{"formula": "(101)-oriented α-cristobalite SiO₂ with a single-silanol surface concentration of 4.9 × 10¹⁴ cm⁻²", "case": "C atom (in C7H19HfN2O; bonded to 3 H and N; 3.1 Å above the adsorbate-free surface's top heavy atom) of the adsorbed product of the step O-Hf(NEtMe)3* + MeOH → O-Hf(NEtMe)2(OMe)* + HNEtMe (earlier: Hf(NEtMe)4 binds at O-H and loses NEtMe as HNEtMe), surface concentration Γ = 0.61 nm⁻²", "xc": "HSE06 ΔSCF on r2SCAN+rVV10 geometries", "remark": "not checked against measurements; the product may have lower forms", "core-level C 1s binding-energy shift (relative to C bonded to 3 H and N in gaseous Hf(NEtMe)4, a mean over 4 such atoms) [eV]": 0.31}